First-principles data

compound	symmetry	method	result
Ni₃PdGe₄	Pm, monoclinic	r2SCAN meta-GGA	resistivity times mean free path along worst axis 18.8 ×10⁻¹⁶ Ω m²
CsTlTe	C2/m	r2SCAN+rVV10	nearest neighbours (Tl–Te) 3.15 Å; nearest neighbours (Cs–Te) 3.77 Å
Ba2CoRuO6	Cm	r2SCAN+U	electron density of states mass 2.0 m_e; effective density of conduction states at 300 K 7.1e+19 per cm³; distance to the next conduction band of its spin 0.32 eV; distance to the conduction bottom of the other spin 0.17 eV; hole mass 8.3 m_e; hole density of states mass 7.9 m_e
Y₃InSe₂	Immm, orthorhombic	r2SCAN+rVV10	reflectance (450 nm) 37 %; reflectance (550 nm) 42 %; reflectance (633 nm) 43 %; reflectance (650 nm) 43 %
C₁₁H₁₀BrN₃O	P-1, triclinic	r2SCAN+rVV10	elastic constant (C11) 21.8 GPa; elastic constant (C12) 13.5 GPa; elastic constant (C13) 14.7 GPa; elastic constant (C22) 20.1 GPa; elastic constant (C23) 11.0 GPa; elastic constant (C33) 16.4 GPa
Sc₄PS₃	Pm-3m, cubic	r2SCAN meta-GGA	field gradient Vzz (P) 0.00 ×10²¹ V/m²; field gradient Vzz (S) 0.44 ×10²¹ V/m²; field gradient's asymmetry (S) 0.00; quadrupole coupling size (S) 0.747 MHz; highest NQR line (S) 0.373 MHz
SrVO₃	Cmcm, orthorhombic	r2SCAN+U	effective density of valence states at 300 K 2.9e+21 per cm³; distance to the next valence band of its spin 0.00 eV; distance to the valence top of the other spin 2.07 eV
YWN3	Cmcm	r2SCAN meta-GGA	electrons per atom (filled shells, Y 4d) 1.3; band centre from the valence band top (filled shells, Y 4d) -3.36 eV; electrons per atom (filled shells, W 5d) 3.5; band centre from the valence band top (filled shells, W 5d) -4.30 eV; electrons per atom (filled shells, N 2p) 4.1; band centre from the valence band top (filled shells, N 2p) -3.02 eV
Mg₃HfZr	P6₃mc, hexagonal	r2SCAN meta-GGA	states at the Fermi level per eV per atom of its element (Hf 5d) 0.94; states at the Fermi level per eV per atom of its element (Zr 4d) 0.81
LiBe₂AlSe₄	I-42m, tetragonal	r2SCAN meta-GGA	electrons per atom (filled shells, Al 3p) 1.6; electrons per atom (filled shells, Se 4p) 4.6; band centre from the valence band top (filled shells, Se 4p) -2.19 eV
GaZrF₅	C2/c, monoclinic	r2SCAN meta-GGA	formation energy -3.28 eV/atom
Fr₂AgPbF₆	Fm-3m, cubic	r2SCAN meta-GGA	formation energy -2.36 eV/atom
SmPdHg	P-62m, hexagonal	r2SCAN meta-GGA	unscreened plasma energy of free electrons 3.50 eV; least unscreened plasma energy over polarisations 3.03 eV; lowest plasmon 10.50 eV; plasmonic quality −ε1/ε2 at 633 nm 0.11; sunlight absorbed by an opaque piece 41 %; daylight through a 10 nm film 32 %
YPtCuSn₂	I-4m2, tetragonal	r2SCAN meta-GGA	absorption of a small sphere in water (400 to 700 nm) 17 μm²/μm³; absorption of a small sphere in water (700 to 1350 nm) 7.5 μm²/μm³
La₄Zr₃O₁₂	P-1, triclinic	r2SCAN meta-GGA	energy above hull 67 meV/atom; cohesive energy 7.24 eV/atom; density 6.03 g/cm³
MgGa₆Sn₂	C2/m, monoclinic	r2SCAN meta-GGA	absorption of a small sphere in water (400 to 700 nm) 4.3 μm²/μm³; absorption of a small sphere in water (700 to 1350 nm) 1.1 μm²/μm³